Calculated properties

LAK on r2SCAN geometries gives Sb-substituted 3C-SiC (F-43m) at a doping level of 1.8×10²¹ atoms/cm³ (3.7% of C lattice positions) (neutral dopants in a periodic supercell, undoped r2SCAN lattice parameters, without SOC) (remark: not checked against measurements; the valence band edge is ill-defined) a theoretical mean energy of the Sb p level in the gap (above the valence band edge) of 0.39 eV, a theoretical bottom of the Sb p level in the gap (above the valence band edge) of -0.06 eV, a theoretical top of the Sb p level in the gap (above the valence band edge) of 0.78 eV, a filling of the Sb p level in the gap of 100 % and a share on Sb of the Sb p level in the gap of 33 %.